Compound	Symmetry	Functional	Remark	Formation energy [eV/atom]
intermetallic Hf4ZrRh	P4/mmm	PBEsol+SOC	doubtful: it includes the strain energy of another functional's geometry	-0.28
InMnP (indium manganese phosphide)	P4/nmm	HSE06 hybrid DFT	-	0.47
intermetallic ZrRh2Ag	P4/mmm	PET-OMat-S (machine-learned potential)	-	-0.51
2H-TaTe2	-	r²SCAN+rVV10	-	-0.39
HfWSe4	C2/m	DFT-LDA	doubtful: it includes the strain energy of another functional's geometry	-0.76
KTlO (potassium thallium oxide)	R-3m	r²SCAN+rVV10	-	-0.92
Sr4PBiO	I4mm	LAK	doubtful: it includes the strain energy of another functional's geometry	-1.65
B2InP3	P3m1	r2SCAN meta-GGA	-	-0.09
Cd2ICl3	Cm	HSE06 hybrid DFT	doubtful: it includes the strain energy of another functional's geometry	-1.08
WMoGe4 (tungsten molybdenum germanide)	Cmmm	HSE06 hybrid DFT	doubtful: it includes the strain energy of another functional's geometry	-0.06
PbSi7 (lead silicide)	Cmm2	SCAN+rVV10	-	0.24
La8S9Se3	Pm	r2SCAN meta-GGA	-	-2.49
Ti2TaAl	Fm-3m	MACE-MPA-0 (machine-learned potential)	-	-0.20
Fe2AlGe (iron aluminum germanide)	Fm-3m	RPA@PBEsol	doubtful: it includes the strain energy of another functional's geometry	-0.11
Fr2MoCuI6	Fm-3m	DFT (PBEsol)	not the ground state	-0.80
intermetallic NiCu4Al5	P4/mmm	DFT-LDA	doubtful: it includes the strain energy of another functional's geometry	-0.30